Simulation summary

Within r2SCAN, the 99Ru nuclear gamma resonance (NGR) spectrum of Ru₅V₄Ta (P4/mmm) is found to have a mean isomer shift δ with respect to metallic ruthenium of 0.08 mm/s.
The 99Ru Mössbauer spectrum of V2Ru5As (Pbam) was studied in r2SCAN, where its mean isomer shift δ with respect to metallic ruthenium equals -0.15 mm/s.
The 99Ru nuclear gamma resonance (NGR) spectrum of Ru₅VSc₄ (P4/mmm) was studied in r2SCAN, where its mean isomer shift δ with respect to metallic ruthenium equals -0.07 mm/s.
Within r2SCAN, the 99Ru nuclear gamma resonance (NGR) spectrum of AlRu₃Hf₂ (P4/mmm) is found to have a mean isomer shift δ with respect to metallic ruthenium of -0.22 mm/s.
Within r2SCAN, the 99Ru nuclear gamma resonance (NGR) spectrum of Ru₄MgY₅ (P4/mmm) is found to have a mean isomer shift δ with respect to metallic ruthenium of -0.16 mm/s.
Within r2SCAN, the 99Ru nuclear gamma resonance (NGR) spectrum of Ru₃MoP₂ (Pmc2₁) is found to have a mean isomer shift δ with respect to metallic ruthenium of -0.42 mm/s.
Within r2SCAN, the 99Ru nuclear gamma resonance (NGR) spectrum of ZnRu₆V₅ (Cmmm) is found to have a mean isomer shift δ with respect to metallic ruthenium of -0.02 mm/s.
Within r2SCAN, the 99Ru Mössbauer spectrum of Y6Ru5Ag (Immm) is found to have a mean isomer shift δ with respect to metallic ruthenium of -0.18 mm/s.
Within r2SCAN, the 99Ru nuclear gamma resonance (NGR) spectrum of Ru₄TaHf₅ (P4/mmm) is found to have a mean isomer shift δ with respect to metallic ruthenium of -0.09 mm/s.
The 99Ru nuclear gamma resonance (NGR) spectrum of Ru₆Nb₃Ta (P2₁/m) was studied in r2SCAN, where its mean isomer shift δ with respect to metallic ruthenium equals -0.03 mm/s.
The 99Ru nuclear gamma resonance (NGR) spectrum of Ru₃Ba₆O₁₄ (P3) was studied in r2SCAN, where its mean isomer shift δ with respect to metallic ruthenium equals 0.17 mm/s.
The 99Ru nuclear gamma resonance (NGR) spectrum of Ru₅V₇ (Cmmm) was studied in r2SCAN, where its mean isomer shift δ with respect to metallic ruthenium equals 0.12 mm/s.
The 99Ru nuclear gamma resonance (NGR) spectrum of Ru₃MoZr₄ (P4/mmm) was studied in r2SCAN, where its mean isomer shift δ with respect to metallic ruthenium equals -0.06 mm/s.
Within r2SCAN, the 99Ru nuclear gamma resonance (NGR) spectrum of Ru₂NbZrSi₂ (Pm) is found to have a mean isomer shift δ with respect to metallic ruthenium of -0.20 mm/s.
Within r2SCAN, the 99Ru nuclear gamma resonance (NGR) spectrum of Ru₄MnSc₃ (P4/mmm) is found to have a mean isomer shift δ with respect to metallic ruthenium of -0.12 mm/s.
Within r2SCAN, the 99Ru nuclear gamma resonance (NGR) spectrum of Ir₅Ru₃ (Cmmm) is found to have a mean isomer shift δ with respect to metallic ruthenium of -0.15 mm/s.
The 99Ru nuclear gamma resonance (NGR) spectrum of GaRuZr (P6̄2m) was studied in r2SCAN, where its mean isomer shift δ with respect to metallic ruthenium equals -0.12 mm/s.
Within r2SCAN, the 99Ru nuclear gamma resonance (NGR) spectrum of Ru₃FeHf₄ (Pmmm) is found to have a mean isomer shift δ with respect to metallic ruthenium of -0.05 mm/s.
Within r2SCAN, the 99Ru Mössbauer spectrum of La7Ru2Ga2 (Imm2) is found to have a mean isomer shift δ with respect to metallic ruthenium of 0.22 mm/s.
The 99Ru nuclear gamma resonance (NGR) spectrum of Al₃Ru₄Mn (Pmmm) was studied in r2SCAN, where its mean isomer shift δ with respect to metallic ruthenium equals -0.32 mm/s.
Within r2SCAN, the 99Ru nuclear gamma resonance (NGR) spectrum of Ru₅VY₂Si₂ (P4/mbm) is found to have a mean isomer shift δ with respect to metallic ruthenium of -0.25 mm/s.
The 99Ru nuclear gamma resonance (NGR) spectrum of Sn₂Ru₃Sc (P3̄m1) was studied in r2SCAN, where its mean isomer shift δ with respect to metallic ruthenium equals -0.65 mm/s.
The 99Ru nuclear gamma resonance (NGR) spectrum of Ru₅MgSc₆ (Immm) was studied in r2SCAN, where its mean isomer shift δ with respect to metallic ruthenium equals -0.10 mm/s.
Within r2SCAN, the 99Ru nuclear gamma resonance (NGR) spectrum of RhRu₆Ta₅ (Immm) is found to have a mean isomer shift δ with respect to metallic ruthenium of -0.05 mm/s.